Calculated properties

Crystal & Space group & Method & Result \\
\hline
orthorhombic NiHfSi & Pnma, orthorhombic & r2SCAN & Hf 5d electron count per atom (filled states) 3.2; occupied Hf 5d band center relative to the Fermi level -2.85 eV; Ni 3d electron count per atom (filled states) 8.8; occupied Ni 3d band center relative to the Fermi level -2.58 eV; Si 3p electron count per atom (filled states) 3.2; occupied Si 3p band center relative to the Fermi level -3.77 eV \\
hexagonal TiCo$_2$Ge & P6$_3$/mmc, hexagonal & r2SCAN & Ge 4p electron count per atom (filled states) 3.2; occupied Ge 4p band center relative to the Fermi level -3.96 eV \\
tetragonal Bi$_2$Sc$_2$BaO & P4/mmm, tetragonal & r2SCAN+rVV10 & Bi 6p electron count per atom (filled states) 4.2; occupied Bi 6p band center relative to the Fermi level -2.02 eV; O 2p electron count per atom (filled states) 5.0; occupied O 2p band center relative to the Fermi level -5.02 eV \\
tetragonal WCs$_2$Br$_2$Cl$_4$ & I4/mmm, tetragonal & r2SCAN+U+rVV10 & Cs 5p electron count per atom (filled states) 6.0; VBM-referenced center of mass of the occupied Cs 5p partial DOS -6.78 eV; W 5d electron count per atom (filled states) 4.2; Br 4p electron count per atom (filled states) 5.5; VBM-referenced center of mass of the occupied Br 4p partial DOS -1.56 eV; Cl 3p electron count per atom (filled states) 5.5 \\
gamma-SeO$_2$ & Pmc2$_1$, orthorhombic & r2SCAN+rVV10 & Se 4p electron count per atom (filled states) 2.1; VBM-referenced center of mass of the occupied Se 4p partial DOS -4.77 eV; O 2p electron count per atom (filled states) 4.7; VBM-referenced center of mass of the occupied O 2p partial DOS -2.53 eV \\
monoclinic Y$_6$Si$_2$PSe$_3$ & C2/m, monoclinic & r2SCAN & Y 4d electron count per atom (filled states) 2.0; Si 3p electron count per atom (filled states) 3.3; occupied Si 3p band center relative to the Fermi level -1.70 eV; P 3p electron count per atom (filled states) 4.0; occupied P 3p band center relative to the Fermi level -3.11 eV; Se 4p electron count per atom (filled states) 4.7 \\
tetragonal ZrSc$_2$P$_2$ & P4/mbm, tetragonal & r2SCAN & Sc 3d electron count per atom (filled states) 1.9; occupied Sc 3d band center relative to the Fermi level -2.30 eV; Zr 4d electron count per atom (filled states) 3.2; occupied Zr 4d band center relative to the Fermi level -2.06 eV; P 3p electron count per atom (filled states) 3.9; occupied P 3p band center relative to the Fermi level -3.71 eV \\
SmCr4Al8 & I4/mmm & r2SCAN & Sm 5d electron count per atom (filled states) 2.4; occupied Sm 5d band center relative to the Fermi level -2.46 eV; Cr 3d electron count per atom (filled states) 5.1; occupied Cr 3d band center relative to the Fermi level -2.44 eV; Al 3p electron count per atom (filled states) 2.2; occupied Al 3p band center relative to the Fermi level -3.60 eV \\
monoclinic Pt$_2$Ni & P2$_1$/c, monoclinic & r2SCAN & Ni 3d electron count per atom (filled states) 8.7; occupied Ni 3d band center relative to the Fermi level -2.25 eV; Pt 5d electron count per atom (filled states) 9.0; occupied Pt 5d band center relative to the Fermi level -3.59 eV \\
cubic ordered Cd$_{0.25}$Zn$_{0.75}$Te & P-43m, cubic & r2SCAN+rVV10 & Cd 4d electron count per atom (filled states) 10; VBM-referenced center of mass of the occupied Cd 4d partial DOS -8.40 eV; Zn 3d electron count per atom (filled states) 10; VBM-referenced center of mass of the occupied Zn 3d partial DOS -6.88 eV; Te 5s electron count per atom (filled states) 1.9; VBM-referenced center of mass of the occupied Te 5s partial DOS -11.09 eV \\
C30H30O4 & P-1 & r2SCAN+rVV10 & C 2p electron count per atom (filled states) 2.8; VBM-referenced center of mass of the occupied C 2p partial DOS -4.80 eV; H 1s electron count per atom (filled states) 0.7; VBM-referenced center of mass of the occupied H 1s partial DOS -5.52 eV; O 2p electron count per atom (filled states) 4.6; VBM-referenced center of mass of the occupied O 2p partial DOS -4.48 eV \\
orthorhombic IrNb$_2$Ti & Ama2, orthorhombic & r2SCAN & Ti 3d electron count per atom (filled states) 2.8; occupied Ti 3d band center relative to the Fermi level -1.60 eV; Nb 4d electron count per atom (filled states) 4.3; occupied Nb 4d band center relative to the Fermi level -2.20 eV; Ir 5d electron count per atom (filled states) 7.8; occupied Ir 5d band center relative to the Fermi level -3.39 eV \\